DFT results

We ran PBE+D3(BJ) on Mo2W2S2Te5Se (Pm) and found that its me* is 0.45 m_e. When the Zn5S2Se2Te(1 0 0) surface (Imm2) (d_slab = 8.0 Å) is calculated with optB88-vdW, the conduction band minimum below the vacuum level is 3.93 eV.